Simulation summary

formula & space group & method & permittivity at 633 nm (ε1) & permittivity at 633 nm (ε2) \\
\hline
PuCm2O6 & P-3m1 & r2SCAN+U & 3.7 & 4.8 \\
Cu2AuInS4 & I-42m & r2SCAN & 0.85 & 0.72 \\
ScZrAu2Ga2 & P-6m2 & r2SCAN & 4.4 & 25 \\
Ta2NiTe5 & Cmcm & r2SCAN+rVV10 & 8.0 & 12 \\
Y3Pt4Ga7 & C2/m & r2SCAN & -7.1 & 20 \\
Mg4Pd2CuAg & R-3m & r2SCAN & -11 & 4.0 \\
La2AgZn6 & Fm-3m & r2SCAN & -15 & 20 \\
Ba3Zn11 & Immm & r2SCAN & -2.1 & 17 \\
PdSbTe4 & P2/m & r2SCAN+rVV10 & -21 & 18 \\
MgPt4Cu3 & Pmma & r2SCAN & -7.4 & 19 \\
CaLa2Pt & R3m & r2SCAN & -6.2 & 11 \\
SrPdBi2 & P4/nmm & r2SCAN+rVV10 & -7.4 & 7.3 \\
TiRhIrGa & F-43m & r2SCAN & 15 & 22 \\
Mg5ZnIn6 & Immm & r2SCAN & -33 & 27 \\
CrCo2Ir & Cmcm & r2SCAN & -2.4 & 47 \\
Y3IrC4 & C2/m & r2SCAN & -1.8 & 13 \\